{"formula": "RbSmC₂O₆", "sg": "#15", "xc": "GGA-PBEsol", "unit-cell parameter a [angstrom]": 8.687, "length of lattice vector b [angstrom]": 9.701, "unit-cell parameter c [angstrom]": 7.124, "ρ [g/cm^3]": 4.202, "mean nearest-neighbour distance [angstrom]": 1.550, "lattice parameter β (conventional cell) [deg]": 110.4}